First-principles data

Q: What does transition-state theory on r2SCAN+rVV10 give for the reaction O-Zr(NEtMe)3* → O-ZrH(NEtMe)2* + MeN=CHMe (β-hydride elimination; following O-H* + Zr(NEtMe)4 → O-Zr(NEtMe)3* + HNEtMe; the grafted Zr is bonded to one O and one OH of the surface) on α-cristobalite SiO2(101) with 4.9 single silanols per nm² (1.63 nm² cell) (remark: not checked against measurements; the products lie above the transition state)?
A: The barrier-crossing rate constant at 100 °C expressed as log10(k/s⁻¹) is -6.7, the barrier-crossing rate constant at 200 °C expressed as log10(k/s⁻¹) is -2.6, the barrier-crossing rate constant at 300 °C expressed as log10(k/s⁻¹) is 0.1 and the barrier-crossing rate constant at 400 °C expressed as log10(k/s⁻¹) is 1.9.

Task: estimate the hybrid DFT (HSE06) result for substitutional La on the Hf site complexed with substitutional Sn on the Hf site in m-HfO2 (most favourable atomic arrangement for each defect charge) (remark: the pair may not be bound; not checked against measurements).
Answer: ΔEf (q = -3, EF = E_VBM) at a hydrostatic volume change ΔV/V0 = -1.5% 656 meV, ΔEf (q = -3, EF = E_VBM) at a hydrostatic volume change ΔV/V0 = +1.5% -636 meV, formation enthalpy change of the defect in charge state -3 with -2% equibiaxial strain in the (001) plane, Fermi energy at the valence-band edge 887 meV, formation enthalpy change of the defect in charge state -3 with +2% equibiaxial strain in the (001) plane, Fermi energy at the valence-band edge -938 meV, change in defect formation energy at -1% strain under uniaxial stress along [100], charge state -3, Fermi level at the VBM 285 meV and change in defect formation energy at +1% strain under uniaxial stress along [100], charge state -3, Fermi level at the VBM -296 meV